Simulation summary

MACE-MPA-0 (machine-learned potential) gives a Co-for-Si substitution (Co_Si) (next to 2 Si and 6 Zr) in ZrSi2 in C2/c, monoclinic (site fraction 1/20) a substitutional energy of 0.80 eV.
HSE06 gives the (101) surface plane of La2Sb in P4/nmm, tetragonal (4.1 Å thick film) a vacuum work function of 2.67 eV.
AM05 gives a Pb-for-Sb substitution (Pb_Sb) (9-fold site) in CaCo6Sb4 in P-6m2, hexagonal (site fraction 1/12) (remark: doubtful) a M_tot per cell of 0.001 Bohr magnetons and a largest single-site spin moment (m_max) of 0.002 Bohr magnetons.
PBEsol predicts that Ba3Sc2NbO9 in P-3m1 has a unit cell dimension a of 5.812 Å and a c-axis lattice parameter of 7.144 Å.
HSE06 predicts that CuAlSTe in I2_12_12_1, orthorhombic has a calculated largest energy gap near the Fermi level of 1.852 eV and a calculated ε(lowest unoccupied) − ε(highest occupied) of 1.852 eV.
r2SCAN gives an Au-for-Sn substitution (Au_Sn) (site 2 of 3) in MgSn5Te6 in C2/m, monoclinic (site fraction 1/15) a unit cell dimension a of 7.683 Å, a lattice constant b of 13.30 Å, a c-axis lattice parameter of 7.686 Å, an average bond length at the dopant site (6 nearest neighbors) of 3.041 Å and a relative change in volume per atom of -2.007 %.
HSE06 predicts that Hf substituting for Sc (next to 2 Cu and 10 Ga) in Sc3Cu2Ga9 in C2/m (1 in 6) (remark: doubtful: it includes the strain energy of another functional's geometry) has a substitutional energy of 0.80 eV.
HSE06 predicts that a Hf-for-Zr substitution (Hf_Zr) (18-fold site) in Zr2Ru12Si7 in P-6, hexagonal (site fraction 1/4) has a density of states N(E) averaged over approximately EF ± 0.4 eV of 0.534 states/eV per atom.